1. YSc2Ni3 (P4/mmm), (110) surface, 6.8 Å film: HSE12s (remark: doubtful: it includes the strain energy of another functional's geometry) surface energy 1.25 J m⁻²
2. RhBi2(010) slab (P21/c), 3.4-Å-thick slab: WC (remark: doubtful: it includes the strain energy of another functional's geometry) surface energy 0.91 J m⁻²
3. Ti4Nb4Zn (I4/mmm), (100) surface, 9.4 Å film: r²SCAN+rVV10 surface energy 2.41 J m⁻²
4. Cu2Al(11-20) slab (P-3m1), 8.2-Å-thick slab: DFT (PBEsol) surface energy 1.50 J m⁻²
5. Y8FeGa2(110) slab (C2/m), 4.8-Å-thick slab: r2SCAN meta-GGA surface energy 0.90 J m⁻²
6. YNi4As2(001) slab (P42/mnm), 5.6-Å-thick slab: DFT-LDA (remark: doubtful: it includes the strain energy of another functional's geometry) surface energy 1.89 J m⁻²
7. Mg2CdHgSe4(010) slab (Cm), 8.6-Å-thick slab: DFT (PBEsol) surface energy 0.37 J m⁻²
8. Sc5AuCu4 (P4/mmm), (110) surface, 9.2 Å film: HSE06 hybrid DFT (remark: doubtful: it includes the strain energy of another functional's geometry) surface energy 1.31 J m⁻²
9. Ta3Zn2N(001) slab (P4132), 5.2-Å-thick slab: r2SCAN meta-GGA surface energy 2.82 J m⁻²
10. MgHf2C (R3m), (11-20) surface, 8.1 Å film: BEEF-vdW (remark: doubtful: it includes the strain energy of another functional's geometry) surface energy 2.01 J m⁻²
11. BaMgCu2(11-20) slab (R-3m), 6.8-Å-thick slab: HSE12s (remark: doubtful: it includes the strain energy of another functional's geometry) surface energy 0.63 J m⁻²
12. MoZn3(0001) slab (P63/mmc), 4.4-Å-thick slab: MACE-MPA-0 (machine-learned potential) surface energy 1.18 J m⁻²
13. Ba2PdSn6(10-10) slab (P-3m1), 5.9-Å-thick slab: HSE12s (remark: doubtful: it includes the strain energy of another functional's geometry) surface energy 0.38 J m⁻²
14. In2Ga2AlSb5(100) slab (I-4m2), 6.7-Å-thick slab: r²SCAN+D3(BJ) (remark: doubtful: it includes the strain energy of another functional's geometry) surface energy 0.65 J m⁻²
15. NbNi(110) slab (P4/mmm), 9.6-Å-thick slab: PET-OMat-S (machine-learned potential) surface energy 2.15 J m⁻²
16. InGa2As2Sb (Imm2), (100) surface, 6.3 Å film: DFT (PBEsol) surface energy 0.58 J m⁻²
17. K2TiF5(100) slab (Immm), 4.0-Å-thick slab: DFT (PBEsol) surface energy 0.41 J m⁻²
18. LaAg2Al2 (I4/mmm), (100) surface, 9.0 Å film: r²SCAN+D4 surface energy 1.35 J m⁻²
19. Sr2CaAu (Pnma), (110) surface, 9.4 Å film: r2SCAN meta-GGA surface energy 0.51 J m⁻²
20. triclinic CuWO4 (P-1), (100) surface, 4.6 Å film: HSE06 hybrid DFT (remark: not the ground state) surface energy 2.78 J m⁻²
21. SrAuP(11-20) slab (P-6m2), 8.5-Å-thick slab: vdW-DF2 (remark: doubtful: it includes the strain energy of another functional's geometry) surface energy 0.80 J m⁻²
22. Ag5Al2(10-11) slab (R-3m), 12.5-Å-thick slab: DFT (PBEsol) surface energy 1.12 J m⁻²
23. ZrCoGe(001) slab (P4/nmm), 19.2-Å-thick slab: DFT (PBEsol) surface energy 1.48 J m⁻²
24. Sc5CoNi4(110) slab (P4/mmm), 6.6-Å-thick slab: HISS (remark: doubtful: it includes the strain energy of another functional's geometry) surface energy 1.63 J m⁻²